{"formula": "C18H12Lu2O14", "sg": "P-1", "case": "substitutional fluorine on the oxygen site, Wyckoff position 2i (0.36, 0.55, 0.33), chemical potentials set by the decomposition products", "xc": "r²SCAN+rVV10 with HSE06 band edges", "formation energy (EF = Eg/2) [eV]": 1.01}
{"formula": "Cu2CdGeTeS3", "sg": "Cm", "case": "cadmium vacancy, at the chemical potential limit most favorable to the defect", "xc": "r²SCAN with HSE06 band edges", "formation energy (EF = Eg/2) [eV]": 0.83}
{"formula": "disilicon dinitride oxide", "sg": "Cmc2_1", "case": "substitutional arsenic on the oxygen site, at the chemical potential limit most favorable to the defect", "xc": "r²SCAN with HSE06 band edges", "formation energy (EF = Eg/2) [eV]": 2.89}
{"formula": "Li2PdO2", "sg": "Immm", "case": "interstitial O, in the growth that favours it most", "xc": "r²SCAN with HSE06 band edges", "remark": "further charges may be stable", "formation energy (EF = Eg/2) [eV]": 1.00}
{"formula": "Be2PN3", "sg": "Cmc21", "case": "Mg on Be's site, in the growth that favours it most", "xc": "r²SCAN with HSE06 band edges", "remark": "further charges may be stable", "formation energy (EF = Eg/2) [eV]": 1.19}
{"formula": "K3ErSi3O8(OH)2", "sg": "Pnma", "case": "oxygen vacancy, Wyckoff position 8d at (0.13, 0.02, 0.91), chemical potential limit that minimizes the defect formation energy", "xc": "r²SCAN with HSE06 band edges", "remark": "further charges may be stable", "formation energy (EF = Eg/2) [eV]": 1.96}
{"formula": "thorium nitride iodide", "sg": "P4/nmm", "case": "iodine vacancy, at the chemical potential limit most favorable to the defect", "xc": "r²SCAN+rVV10 with HSE06 band edges", "remark": "further charges may be stable", "formation energy (EF = Eg/2) [eV]": 0.15}
{"formula": "cubic magnesium germanide", "case": "magnesium vacancy, at the chemical potential limit most favorable to the defect", "xc": "r²SCAN with HSE06 band edges", "formation energy (EF = Eg/2) [eV]": 1.29}